Computed values

Task: estimate the r2SCAN+rVV10 result for LaAlSiTe (P-3m1).
Answer: bulk elastic modulus 35 GPa

Q: What does PBE give for zirconium tin germanide (Zr5Sn3Ge) (P6_3/mcm, No. 193)?
A: The cell volume per atom is 22 Å3/atom.